Simulation summary

MgZn7Se8 in F-43m, Si on Se's site, an ordered alloy, on the 16e site with 4 Zn neighbours at a mean 2.47 Å by DD-RSH-CAM → Si–Se nearest-neighbour bond length for charge +4 2.40 angstrom, magnitude of the Si displacement from its lattice site for defect charge +4 2.10 angstrom, Si–Zn nearest-neighbour bond length for charge +2 2.35 angstrom, magnitude of the Si displacement from its lattice site for defect charge +2 1.52 angstrom, Si–Zn nearest-neighbour bond length for charge 0 2.38 angstrom, magnitude of the Si displacement from its lattice site for defect charge 0 0.12 angstrom
paraguanajuatite (Bi2Se3), substitutional silicon on the selenium site, 6c site, 3-fold coordinated by bismuth, average site–Bi distance 2.85 Å by DD-RSH-CAM → Si–Se nearest-neighbour bond length for charge +4 2.36 angstrom, magnitude of the Si displacement from its lattice site for defect charge +4 2.20 angstrom, Si–Se nearest-neighbour bond length for charge 0 2.38 angstrom, magnitude of the Si displacement from its lattice site for defect charge 0 0.44 angstrom